Crystal, Case, Method, ¹⁷O NQCC [MHz], Voronoi spin population of the atom [electrons]
alpha-Al2O3, "pair made of Ga on the Al site and Mg on the Al site, charge +2, spin 3/2, about C1 symmetry, nucleus: O with 3 Al at 1.90 to 1.99 Å, 2.69 Å from the atom with the most spin, the lower in isotropic coupling's size of 2 such", r2SCAN on HSE06 geometries, -10.9, 0.725